Q: What does r2SCAN, for the best-conducting or the mean polarisation give for AlTi₂Si₃ (Amm2)?
A: The energy of the lowest plasmon for the best-conducting or the mean polarisation is 18.82 eV.

Q: What does r2SCAN+rVV10, for the best-conducting or the mean polarisation give for KNa4Sb4 (Immm)?
A: The energy of the lowest plasmon for the best-conducting or the mean polarisation is 3.66 eV.

Q: What does r2SCAN, for the best-conducting or the mean polarisation give for Cu₂Y (P6/mmm)?
A: The energy of the lowest plasmon for the best-conducting or the mean polarisation is 5.48 eV.

Task: estimate the r2SCAN, for the best-conducting or the mean polarisation result for TiVC (R3m).
Answer: energy of the lowest plasmon for the best-conducting or the mean polarisation 14.90 eV

Task: estimate the PBEsol, for the best-conducting or the mean polarisation result for CaMoB4 (P6/mmm) (wavelength: 800, thickness: 10).
Answer: energy of the lowest plasmon for the best-conducting or the mean polarisation 19.30 eV

Q: What does PBEsol, for the best-conducting or the mean polarisation give for CaMg7B2 (P3m1) (wavelength: 564, thickness: 10)?
A: The energy of the lowest plasmon for the best-conducting or the mean polarisation is 7.09 eV.

Q: What does r2SCAN, for the best-conducting or the mean polarisation give for Mg3VPt4 (I4/mmm) (wavelength: 633, thickness: 10)?
A: The energy of the lowest plasmon for the best-conducting or the mean polarisation is 15.44 eV.

Task: estimate the r2SCAN+rVV10, for the best-conducting or the mean polarisation result for K3PtAu2 (Cmcm).
Answer: energy of the lowest plasmon for the best-conducting or the mean polarisation 5.42 eV

Q: What does r2SCAN, for the best-conducting or the mean polarisation give for LiMgIn (Pnma) (remark: above a zero of ε1 at 0.63 eV that is too damped to count)?
A: The energy of the lowest plasmon for the best-conducting or the mean polarisation is 11.32 eV.

Q: What does r2SCAN, for the best-conducting or the mean polarisation give for NbSn₂S₂ (R3m) (wavelength: 633, thickness: 10)?
A: The energy of the lowest plasmon for the best-conducting or the mean polarisation is 4.42 eV.

Q: What does r2SCAN, for the best-conducting or the mean polarisation give for A15 Nb3Pt (Pm-3n)?
A: The energy of the lowest plasmon for the best-conducting or the mean polarisation is 13.95 eV.

Task: estimate the r2SCAN, for the best-conducting or the mean polarisation result for Al₅CuLi (P4/mmm).
Answer: energy of the lowest plasmon for the best-conducting or the mean polarisation 15.18 eV

Q: What does PBE, for the best-conducting or the mean polarisation give for Mg4AlB (P6/mmm) (wavelength: 250, thickness: 10)?
A: The energy of the lowest plasmon for the best-conducting or the mean polarisation is 12.07 eV.

Q: What does r2SCAN, for the best-conducting or the mean polarisation give for Nb₈C₇ (P4₃32) (remark: above a zero of ε1 at 3.20 eV that is too damped to count)?
A: The energy of the lowest plasmon for the best-conducting or the mean polarisation is 23.08 eV.

Task: estimate the r2SCAN, for the best-conducting or the mean polarisation result for Pd₂Sr₂SiP (P6̄m2) (wavelength: 633, thickness: 10).
Answer: energy of the lowest plasmon for the best-conducting or the mean polarisation 3.55 eV

Q: What does PBEsol, for the best-conducting or the mean polarisation give for Cd₂Mg₃Ba (P6/mmm) (wavelength: 800, thickness: 10)?
A: The energy of the lowest plasmon for the best-conducting or the mean polarisation is 8.37 eV.